With SCAN+rVV10, we obtain for BeCd3Te4 in I-42m a computed bandgap energy of 1.41 eV.
Calculations on C10H12N2Se4 in P-1 with LDA yield a computed bandgap energy of 2.23 eV.
Calculations on Ba<sub>2</sub>Au<sub>2</sub>Te<sub>2</sub>Se in C2/m (constrained to the Ba<sub>2</sub>Ag<sub>2</sub>Te<sub>2</sub>Se lattice) with AM05 yield a computed bandgap energy of 0.78 eV.
With CAM-B3LYP, we obtain for Na<sub>2</sub>H<sub>11</sub>PO<sub>8</sub> in Pmn2<sub>1</sub> a computed bandgap energy of 10.34 eV.
With HSE, we obtain for MgBeZn4S6 in Cm a computed bandgap energy of 3.86 eV.
With TPSS, we obtain for Mg<sub>3</sub>Hg<sub>2</sub>S<sub>4</sub>Te in Imm2 a computed bandgap energy of 0.51 eV.
Calculations on La<sub>2</sub>CCl<sub>2</sub> in P-3m1 with rVV10 yield a computed bandgap energy of 0.44 eV.
With HSE, we obtain for Pb<sub>2</sub>SnS<sub>3</sub> in Immm (relaxed from Immm) a computed bandgap energy of 0.41 eV.